Computed values

crystal & symmetry & system & theory & remark & result \\
\hline
MgNiSi (100) surface & P4/nmm, tetragonal & 3.8 Å thick film & MVS & doubtful & electron work function 4.31 eV \\
LiHfPtAl & F-43m & neutral Pt vacancy, 32-atom cell, from the pure elements & PET-MAD-S 1.6 (machine-learned potential) & - & energy of formation 4.75 eV \\
RbScS2 & - & (11-20) slab, ≈10 Å thick, Rb → K substitution at the outermost Rb sites & HISS & - & theoretical smallest direct gap 3.172 eV \\
Au3Ag2Zn2 & C2/m, monoclinic & Al at the Zn position (Al_Zn), 1 in every 8 substituted & r²SCAN & - & mean density of states in a window of roughly ±0.4 eV centred on E_F 0.243 states/eV per atom \\
MgScIrNi & F-43m & (110) surface, 6.6 Å film & GGA-PBEsol & - & theoretical band-gap energy 0.00 eV \\
V3P & Pm-3n & - & r²SCAN & - & average volume per atom 12.2 Å^3/atom \\
Rb2PdF5 & P4/mmm, tetragonal & Br at the F position (Br_F) (6-fold site), 1 in every 20 substituted & TM & - & mean density of states in a window of roughly ±0.4 eV centred on E_F 0.063 states/eV per atom \\
cubic Laves phase LaRh2 & - & Fe at the Rh position (Fe_Rh), 1 in every 16 substituted & OFR2 & doubtful & mean density of states in a window of roughly ±0.4 eV centred on E_F 0.658 states/eV per atom \\
Ga3N2P (100) surface & Imm2, orthorhombic & 10.2 Å thick film & GGA-PBEsol & - & surface energy σ 1.02 J/m² \\
CsVMo2O8 & - & (10-10) slab, film thickness ~15 Å & HSE06 & - & magnetic moment 0.17 μ_B/atom \\
Ni2Ge & P6_3/mmc, hexagonal & Zn at the Ge position (Zn_Ge), 1 in every 12 substituted & r²SCAN & - & ΔE_sub 0.07 eV \\
Hf3NbCN2 (100) surface & I4mm, tetragonal & 6.7 Å thick film & HSE06 & doubtful: it includes the strain energy of another functional's geometry & surface energy σ 1.66 J/m² \\
PdNiGe & P4/nmm & In substituting for Ni, 1 in 8 & PET-OMat-S (machine-learned potential) & - & ΔE_sub 2.43 eV \\
Bi2OS2 & C2/m, monoclinic & freestanding sheet, layer count 1 & SevenNet-l3i5+D3(BJ) (machine-learned potential) & - & heat of formation -0.58 eV per atom \\
Be2ZnCdSi4P8 & C2 & - & r²SCAN & - & average distance d_avg from Zn to the 4 nearest atoms 2.288 Å; average distance d_avg from Cd to the 4 nearest atoms 2.446 Å \\
Sr2SiO4 (001) surface & Fddd, orthorhombic & 6.4 Å thick film & GGA-PBEsol & - & ionization potential (IP) 5.83 eV \\